* Al2BGaP4 (#160), +2.4% biaxial strain in the (0001) plane: M05-2X computed band gap 3.8 eV
* Se2Te (#5), -1.5% biaxial strain in the (010) plane: r²SCAN+D3(BJ) (remark: doubtful: two programs disagree under rev-vdW-DF2) computed band gap 0.8 eV
* As4BGa3 (#160): HSE06 hybrid DFT computed band gap 0.7 eV
* BrCl5Fr2Mn2 (#38): MVS (remark: not the ground state) computed band gap 2.8 eV